compound & space group & case & functional & remark & result \\
\hline
C & Fd-3m & Be on C's site next to Mg on C's site, charge +1, spin 1/2, about Cs symmetry, nucleus: C with 4 C at 1.53 to 1.54 Å, 2.38 Å from the atom with the most spin, mean of 2 alike & r2SCAN on HSE06 geometries & in a test radical the isotropic part was over 25% off the all-electron value & isotropic ¹³C hyperfine coupling a 23.0 MHz; axial ¹³C hyperfine coupling b (A∥ = a + 2b) 4.88 MHz \\
wz-GaN:Mg,Sn with 12.5% Mg and 12.5% Sn as percentages of all cation sites & - & zero external stress, single Ga$_{36}$Mg$_6$Sn$_6$N$_{48}$ SQS cell, lowest-lying free (unconstrained) switching path found, 48-f.u. cell & LDA & not checked against measurements & switching barrier 100.0 meV per formula unit \\
amorphous HfO2 on amorphous In2O3 & - & added N atom (bonded to 1 O at 1.46 Å, 1 In at 2.08 Å and 2 Hf at 2.16 to 2.52 Å; 0.4 Å into the amorphous In2O3 from the interface) at an O vacancy with 2 N in place of 2 O beside it (charge +2; 0.6 Å into the amorphous In2O3 from the interface) in a stack & r2SCAN ΔSCF on HSE06 geometries & atoms' shifts narrowly missed their lab check; one small model of the interface; includes a wider rearrangement of the stack & core-level N 1s binding energy (from the valence band maximum of amorphous In2O3, calibrated to one measured line) 396.34 eV \\
SiH$_3$N(CH$_3$)$_2$ on the Si-terminated IrSi(011) surface (axes b < a < c) with a precoverage of 19.1 Ir per nm² & - & surface cell area 1.57 nm² & rev-vdW-DF2 & it may split as it lands & net Bader charge on the adsorbate 0.21 e; work function change on adsorption -0.91 eV; highest harmonic wavenumber of the adsorbate 3032 cm-1 \\
Ru(10$\bar{1}$0) with 9.8 F/nm² on the terrace & - & etch step *RuO2 + *F → RuO2F(g) (the Ru is an adatom, and takes F from the terrace), 0.92 nm² surface cell & RPBE//r2SCAN+rVV10 & not checked against measurements; its electronic state is in doubt; r2SCAN+rVV10's magnetism here may be an artefact; the open-shell product is less sure & overall barrier (largest rise from any state to a later one, desorption included) 1.98 eV \\
clean (110) face of InSb & - & neutral Si atom on Sb's site, 1.80 nm² surface cell & r2SCAN+rVV10 & this method missed its lab check & segregation energy from the sixth atomic layer to the top atomic layer (negative if favourable) 0.34 eV; segregation energy from the sixth atomic layer to the second atomic layer (negative if favourable) 0.02 eV; segregation energy from the sixth atomic layer to the third atomic layer (negative if favourable) 0.06 eV; segregation energy from the sixth atomic layer to the fourth atomic layer (negative if favourable) -0.01 eV \\
amorphous indium zinc oxide with an atomic In:Zn ratio of 2:1 & - & O atom (bonded to 2 In and 1 Zn; 3.58 Å from the defect) at an O vacancy with one H 4.4 Å away (charge -1; as H on metal; the missing O was bonded to 2 In and 2 Zn; the metals nearest to the vacant site are In at 1.8 Å, In at 2.0 Å, Zn at 2.2 Å, Zn at 3.2 Å and In at 3.5 Å) & r²SCAN & such values missed their lab check; a learned potential made the glass; the structure isn't a minimum in HSE06; it may ionize in a larger cell; metals trap two of the electrons, and in HSE06 such forms are almost never as stable as charge +1 & quadrupole coupling C_Q of ¹⁷O 3.54 MHz; field-gradient asymmetry η 0.42 \\
HfZrO$_4$ & Pc & Al–F complex (AlZr–FO), polar orthorhombic phase, Hf and Zr in alternate (001) planes, charge -2, on the O site with 2 Zr at 2.04 to 2.16 Å and 1 Hf at 2.13 Å, atom: F with 1 Al at 1.92 Å, 1 Hf at 2.40 Å and 1 Zr at 2.47 Å, part of the defect & PBEsol ΔSCF on r2SCAN geometries & such values missed their lab check, which had only other elements & core-level F 1s binding-energy shift (relative to F on O's site at charge +1) -1.19 eV \\
aqueous cleavage of the Ge-Ge bond of Ge(OH)2-Ge on an edge of a ten-atom cage cut from germanium and capped with H, as on a (100) face (a cluster model of germanium) by water & - & neat H₂O, direct path not via an adduct, 3 added explicit H₂O & r2SCAN-D4/SMD//B3LYP-D4 & this method missed its lab check; rough, as its top isn't a saddle; ωB97M-V's barriers for Ge and SiGe are far above those from measured etch rates & Gibbs energy barrier at 25 °C (largest rise from the reactants or any minimum reached first) 120.9 kJ/mol; log10 of the Eyring rate per bond in s⁻¹ (25 °C, in pure water) -8.4 \\
α-cristobalite SiO2(101) with 4.9 single silanols per nm² & - & band of the umbrella of CH3 bonded to N (6 modes per cell) at the reacting site after the step Zn-O-H* + Hf(NMe2)4 → Zn-O-Hf(NMe2)3* + HNMe2 (earlier: ZnMe2 binds at O-H and loses Me as CH4, then H2O replaces the grafted group's Me with OH, releasing CH4), 1.6 nm² cell & r2SCAN+rVV10 & such values missed their lab check in r2SCAN+rVV10; the product may have lower forms & harmonic wavenumber of the band's lowest mode 1426 cm-1; harmonic wavenumber of the band's highest mode 1458 cm-1 \\
a single Si adatom on Au(111) & - & - & r2SCAN+rVV10 & not checked against measurements & adsorption energy from the free atom (negative if bound) -4.336 eV \\
cubic GaAs & - & Te–vacancy complex (TeAs–VGa), charge 0, spin 1, about C3v symmetry, nucleus: As with 4 Ga at 2.45 to 2.48 Å, 4.12 Å from the atom with the most spin, mean of 6 alike & HSE06 & the ground state is unsure; probably depends on the cell's size; the isotropic part lacks core polarization; in a test radical the isotropic part was over 25% off the all-electron value & principal ⁷⁵As hyperfine value (smallest in size) -2.26 MHz; principal ⁷⁵As hyperfine value (middle in size) -2.67 MHz; principal ⁷⁵As hyperfine value (largest in size) 24.1 MHz \\